{"compound": "ordered Sn1.5GeSi0.5N4", "space_group": "R3m", "method": "HSE06 hybrid DFT", "bulk modulus [GPa]": 233}
{"compound": "K3F2Cl", "space_group": "P-3m1", "method": "GGA-PBEsol", "bulk modulus [GPa]": 27}
{"compound": "In3Al3P2Sb4", "space_group": "P3m1", "method": "N12", "bulk modulus [GPa]": 55}
{"compound": "HfZn5", "space_group": "Cmmm", "method": "MACE-MPA-0 (machine-learned potential)", "bulk modulus [GPa]": 99}
{"compound": "TiCo4Au", "space_group": "F-43m", "method": "EAM (force field)", "bulk modulus [GPa]": 170}
{"compound": "CuSn2Sb", "space_group": "R3m", "method": "PET-OMAD-S (machine-learned potential)", "bulk modulus [GPa]": 61}
{"compound": "CaCl2", "space_group": "Pbcn", "method": "GGA-PBEsol", "bulk modulus [GPa]": 30}
{"compound": "ordered LaCoSn0.5Si0.5", "space_group": "P4mm", "method": "GGA-PBEsol", "remark": "doubtful: it relaxed to a cell whose proportions differ from the given one's by over 8%", "bulk modulus [GPa]": 68}
{"compound": "KBiF4", "space_group": "I41/amd", "method": "GGA-PBEsol", "bulk modulus [GPa]": 64}
{"compound": "Sr4O3F2", "space_group": "C2/m", "method": "GGA-PBEsol", "bulk modulus [GPa]": 67}
{"compound": "Zr4TiAg", "space_group": "P4/mmm", "method": "GGA-PBEsol", "bulk modulus [GPa]": 105}
{"compound": "ScTiMn4", "space_group": "F-43m", "method": "PET-OMat-S (machine-learned potential)", "bulk modulus [GPa]": 166}
{"compound": "TiCo4Cu3", "space_group": "I4/mmm", "method": "PET-OMat-S (machine-learned potential)", "bulk modulus [GPa]": 163}
{"compound": "MnAlPb", "space_group": "Pnma", "method": "GGA-PBEsol", "bulk modulus [GPa]": 64}
{"compound": "In3BN4", "space_group": "P-43m", "method": "MACE-MPA-0 (machine-learned potential)", "bulk modulus [GPa]": 163}
{"compound": "Sn3S3Se2Te", "space_group": "R3", "method": "PET-OMAD-S+D3(BJ) (machine-learned potential)", "remark": "doubtful: it relaxed to a cell whose proportions differ from the given one's by over 8%", "bulk modulus [GPa]": 45}
{"compound": "BeCd4Se3Te2", "space_group": "Imm2", "method": "MACE-MPA-0 (machine-learned potential)", "bulk modulus [GPa]": 43}
{"compound": "ordered Mg0.25Cd0.75Se0.25Te0.75", "space_group": "R3m", "method": "PET-OMat-S (machine-learned potential)", "bulk modulus [GPa]": 36}
{"compound": "SrPtAl2", "space_group": "R3m", "method": "GGA-PBEsol", "bulk modulus [GPa]": 67}
{"compound": "HfZr4Cu", "space_group": "P4/mmm", "method": "PET-MAD-S 1.6 (machine-learned potential)", "bulk modulus [GPa]": 86}
{"compound": "BaSc2Y", "space_group": "P4/mmm", "method": "GGA-PBEsol", "bulk modulus [GPa]": 23}
{"compound": "KSnP", "space_group": "R3m", "method": "MACE-MPA-0 (machine-learned potential)", "bulk modulus [GPa]": 30}
{"compound": "YSc2GaN4", "space_group": "Pmmm", "method": "PET-OMAD-S (machine-learned potential)", "bulk modulus [GPa]": 191}
{"compound": "InCrO2", "space_group": "R-3m", "method": "HSE06 hybrid DFT", "bulk modulus [GPa]": 159}
{"compound": "Ga2Al2BP5", "space_group": "R3m", "method": "GGA-PBEsol", "bulk modulus [GPa]": 93}
{"compound": "Au2PdCuIn2", "space_group": "C2", "method": "GGA-PBEsol", "bulk modulus [GPa]": 119}
{"compound": "RaAlO6I", "space_group": "P312", "method": "GGA-PBEsol", "bulk modulus [GPa]": 97}
{"compound": "Rb2Zn2OSe2", "space_group": "C2/m", "method": "HISS", "bulk modulus [GPa]": 31}
{"compound": "Hf2TiRh9", "space_group": "P-3m1", "method": "HSE06 hybrid DFT", "bulk modulus [GPa]": 250}
{"compound": "Li2InAlSe4", "space_group": "I-4", "method": "GGA-PBEsol", "bulk modulus [GPa]": 36}
{"compound": "ScPdGa", "space_group": "P-6m2", "method": "PET-OMat-S (machine-learned potential)", "bulk modulus [GPa]": 95}
{"compound": "ordered Sn0.375Si0.625", "space_group": "P-43m", "method": "DFT-LDA", "bulk modulus [GPa]": 73}